argutite (germanium dioxide), migration of the Sn interstitial, path: the lowest for long-range travel along one line, charge +4 by GGA-PBEsol (remark: not checked against measurements) → lowest principal component of the activation elastic dipole tensor, transition state minus the orientation average of the ground state (positive if the crystal expands) -9.7 eV, intermediate principal value of the saddle-point elastic dipole tensor relative to the orientation-averaged ground state (positive = expansive) -6.0 eV, maximum eigenvalue of the elastic dipole difference P_saddle − ⟨Pgs⟩, with ⟨ ⟩ the average over orientations (positive = expansive) 11.2 eV
cubic yttrium oxide (Ia-3), migration of the In interstitial, path: the lowest for long-range travel, charge +1 by HSE (remark: not checked against measurements) → lowest principal component of the activation elastic dipole tensor, transition state minus the orientation average of the ground state (positive if the crystal expands) 0.2 eV, intermediate principal value of the saddle-point elastic dipole tensor relative to the orientation-averaged ground state (positive = expansive) 4.9 eV, maximum eigenvalue of the elastic dipole difference P_saddle − ⟨Pgs⟩, with ⟨ ⟩ the average over orientations (positive = expansive) 8.0 eV
ZrSiO4 (I41/amd), In migration by the interstitial mechanism, path: the lowest for long-range travel along one line, charge +3 by r²SCAN (remark: a rival form or path lies close; not checked against measurements) → lowest principal component of the activation elastic dipole tensor, transition state minus the orientation average of the ground state (positive if the crystal expands) -20.4 eV, intermediate principal value of the saddle-point elastic dipole tensor relative to the orientation-averaged ground state (positive = expansive) 4.4 eV, maximum eigenvalue of the elastic dipole difference P_saddle − ⟨Pgs⟩, with ⟨ ⟩ the average over orientations (positive = expansive) 6.5 eV
c-boron arsenide, migration of the Au interstitial, path: the lowest for long-range travel, charge +1 by r²SCAN (remark: not checked against measurements) → lowest principal component of the activation elastic dipole tensor, transition state minus the orientation average of the ground state (positive if the crystal expands) -9.2 eV, intermediate principal value of the saddle-point elastic dipole tensor relative to the orientation-averaged ground state (positive = expansive) 9.1 eV, maximum eigenvalue of the elastic dipole difference P_saddle − ⟨Pgs⟩, with ⟨ ⟩ the average over orientations (positive = expansive) 13.2 eV
MgO (magnesium oxide) (Fm-3m), migration of the S interstitial, path: the lowest for long-range travel within one plane, charge +2 by GGA-PBEsol (remark: a rival form or path lies close; not checked against measurements) → lowest principal component of the activation elastic dipole tensor, transition state minus the orientation average of the ground state (positive if the crystal expands) -14.3 eV, intermediate principal value of the saddle-point elastic dipole tensor relative to the orientation-averaged ground state (positive = expansive) -0.4 eV, maximum eigenvalue of the elastic dipole difference P_saddle − ⟨Pgs⟩, with ⟨ ⟩ the average over orientations (positive = expansive) 8.9 eV
monoclinic zirconia, migration of the Fe interstitial, path: the lowest for long-range travel within one plane, charge 0 by HSE (remark: the supercell may bias an open shell's anisotropy; not checked against measurements) → lowest principal component of the activation elastic dipole tensor, transition state minus the orientation average of the ground state (positive if the crystal expands) -3.0 eV, intermediate principal value of the saddle-point elastic dipole tensor relative to the orientation-averaged ground state (positive = expansive) 15.3 eV, maximum eigenvalue of the elastic dipole difference P_saddle − ⟨Pgs⟩, with ⟨ ⟩ the average over orientations (positive = expansive) 19.3 eV
CaF2 (calcium fluoride) (Fm-3m), Sn–vacancy pair moving on the Ca sublattice, path: the lowest for long-range travel, charge 0 by GGA-PBEsol (remark: a rival form or path lies close; not checked against measurements) → lowest principal component of the activation elastic dipole tensor, transition state minus the orientation average of the ground state (positive if the crystal expands) 1.3 eV, intermediate principal value of the saddle-point elastic dipole tensor relative to the orientation-averaged ground state (positive = expansive) 9.9 eV, maximum eigenvalue of the elastic dipole difference P_saddle − ⟨Pgs⟩, with ⟨ ⟩ the average over orientations (positive = expansive) 16.3 eV
wurtzite zinc oxide (P6_3mc), migration of the Pd interstitial, path: the lowest for long-range travel, charge 0 by r²SCAN (remark: a rival form or path lies close; not checked against measurements) → lowest principal component of the activation elastic dipole tensor, transition state minus the orientation average of the ground state (positive if the crystal expands) -0.9 eV, intermediate principal value of the saddle-point elastic dipole tensor relative to the orientation-averaged ground state (positive = expansive) 0.8 eV, maximum eigenvalue of the elastic dipole difference P_saddle − ⟨Pgs⟩, with ⟨ ⟩ the average over orientations (positive = expansive) 1.2 eV
zinc-blende CdTe (F-43m), F migration by the interstitial mechanism, path: the lowest for long-range travel, charge -1 by GGA-PBEsol (remark: not checked against measurements) → lowest principal component of the activation elastic dipole tensor, transition state minus the orientation average of the ground state (positive if the crystal expands) -2.5 eV, intermediate principal value of the saddle-point elastic dipole tensor relative to the orientation-averaged ground state (positive = expansive) -1.9 eV, maximum eigenvalue of the elastic dipole difference P_saddle − ⟨Pgs⟩, with ⟨ ⟩ the average over orientations (positive = expansive) 2.7 eV
zinc-blende indium phosphide (F-43m), Zr–vacancy pair moving on the In sublattice, path: the lowest for long-range travel, charge -2 by GGA-PBEsol (remark: the same calculation in r2SCAN missed its lab check) → lowest principal component of the activation elastic dipole tensor, transition state minus the orientation average of the ground state (positive if the crystal expands) -2.4 eV, intermediate principal value of the saddle-point elastic dipole tensor relative to the orientation-averaged ground state (positive = expansive) 1.6 eV, maximum eigenvalue of the elastic dipole difference P_saddle − ⟨Pgs⟩, with ⟨ ⟩ the average over orientations (positive = expansive) 4.3 eV